First-principles data

TiN(100) (clean surface), MoCl5 adsorbed on a full inhibitor layer of methanethiol (bound by MeSH → CH3S* + ½ H2; 6.2 per nm²), less one molecule per cell,, 1.78 nm² periodic slab model
functional: transition-state theory on rev-vdW-DF2//r2SCAN+rVV10
remark: not checked against measurements; it binds more strongly between the inhibitors; its electronic state is in doubt; the adsorbed precursor is ionized, so this holds only at about one per cell; with estimated vibrations
Arrhenius activation energy of molecular desorption (400 °C): 0.98 eV
log10 of the rate constant of molecular desorption in s⁻¹ (250 °C): 7.3
log10 of the rate constant of molecular desorption in s⁻¹ (400 °C): 9.5
log10 of the rate constant of molecular desorption in s⁻¹ (550 °C): 10.8

amorphous SiO2 surface bearing 4.1 OH groups per nm², MoOCl4 adsorbed on a full inhibitor layer of ethanol (bound by EtOH + OH* → C2H5O* + H2O; 3.4 per nm²), less one molecule per cell,, 1.45 nm² periodic slab model
functional: transition-state theory on r2SCAN+rVV10
remark: not checked against measurements; one patch of a glass that a learned potential made; the slab has a lower form; with estimated vibrations
Arrhenius activation energy of molecular desorption (400 °C): 1.01 eV
log10 of the prefactor of molecular desorption in s⁻¹ (400 °C): 18.2
log10 of the rate constant of molecular desorption in s⁻¹ (250 °C): 8.4
log10 of the rate constant of molecular desorption in s⁻¹ (400 °C): 10.6
log10 of the rate constant of molecular desorption in s⁻¹ (550 °C): 12.0

a-Si3N4 surface bearing 4.3 NH2 groups and 4.3 NH groups per nm², MoO2Cl2 adsorbed on a full inhibitor layer of acetylacetone (enol) (bound by Hacac + NH2* → C5H7O2* + NH3; 3.4 per nm²), 1.16 nm² periodic slab model
functional: transition-state theory on rev-vdW-DF2//r2SCAN+rVV10
remark: not checked against measurements; one patch of a glass that a learned potential made; the slab has a lower form; with estimated vibrations
Arrhenius activation energy of molecular desorption (400 °C): 0.70 eV
log10 of the rate constant of molecular desorption in s⁻¹ (250 °C): 10.5
log10 of the rate constant of molecular desorption in s⁻¹ (400 °C): 12.1
log10 of the rate constant of molecular desorption in s⁻¹ (550 °C): 13.0

clean (0001) surface of ruthenium, isopropoxodimethylaluminium adsorbed, 1.01 nm² periodic slab model
functional: transition-state theory on rev-vdW-DF2//r2SCAN+rVV10
remark: this method missed its lab check on desorption
Arrhenius activation energy of molecular desorption (250 °C): 2.00 eV
log10 of the rate constant of molecular desorption in s⁻¹ (150 °C): -3.9
log10 of the rate constant of molecular desorption in s⁻¹ (250 °C): 0.7
log10 of the rate constant of molecular desorption in s⁻¹ (350 °C): 3.7
log10 of the rate constant of molecular desorption in s⁻¹ (450 °C): 5.9

clean (110) surface of tungsten, triethylaluminium adsorbed on a full inhibitor layer of aniline (bound by aniline → C6H6N* + ½ H2; 2.0 per nm²), less one molecule per cell,, 1.48 nm² periodic slab model
functional: transition-state theory on optB88-vdW//r2SCAN+rVV10
remark: not checked against measurements; with estimated vibrations
Arrhenius activation energy of molecular desorption (250 °C): 2.18 eV
log10 of the rate constant of molecular desorption in s⁻¹ (150 °C): -5.5
log10 of the rate constant of molecular desorption in s⁻¹ (250 °C): -0.5
log10 of the rate constant of molecular desorption in s⁻¹ (350 °C): 2.8

amorphous Al2O3 surface bearing 7.2 OH groups per nm², trimethylamine adsorbed, 1.11 nm² periodic slab model
functional: transition-state theory on HSE06-D3(BJ)//r2SCAN+rVV10
remark: not checked against measurements; one patch of a glass that a learned potential made; the slab has a lower form
Arrhenius activation energy of molecular desorption (250 °C): 1.19 eV
log10 of the rate constant of molecular desorption in s⁻¹ (150 °C): 3.2
log10 of the rate constant of molecular desorption in s⁻¹ (250 °C): 6.0
log10 of the rate constant of molecular desorption in s⁻¹ (350 °C): 7.8
log10 of the rate constant of molecular desorption in s⁻¹ (450 °C): 9.1

amorphous HfO2 surface bearing 6.7 OH groups per nm², (cyclopentadienyl)tris(dimethylamido)hafnium adsorbed on a full inhibitor layer of CF3COOH (bound by CF3COOH + OH* → C2O2F3* + H2O; 4.2 per nm²), 1.19 nm² periodic slab model
functional: transition-state theory on ωB97M-V//r2SCAN+rVV10
remark: not checked against measurements; one patch of a glass that a learned potential made; with estimated vibrations
Arrhenius activation energy of molecular desorption (250 °C): 0.68 eV
log10 of the rate constant of molecular desorption in s⁻¹ (150 °C): 11.0
log10 of the rate constant of molecular desorption in s⁻¹ (250 °C): 12.6

bare Cu(111), HfCl4 adsorbed on a full inhibitor layer of methanethiol (bound by MeSH → CH3S* + ½ H2; 6.1 per nm²), less one molecule per cell,, 1.48 nm² cell
functional: transition-state theory on r2SCAN+rVV10
remark: not checked against measurements; the inhibitors move aside, over an unknown barrier; with estimated vibrations
Arrhenius activation energy of molecular desorption (250 °C): 1.82 eV
log10 of the prefactor of molecular desorption in s⁻¹ (250 °C): 16.8
log10 of the rate constant of molecular desorption in s⁻¹ (150 °C): -4.8
log10 of the rate constant of molecular desorption in s⁻¹ (250 °C): -0.7
log10 of the rate constant of molecular desorption in s⁻¹ (350 °C): 2.1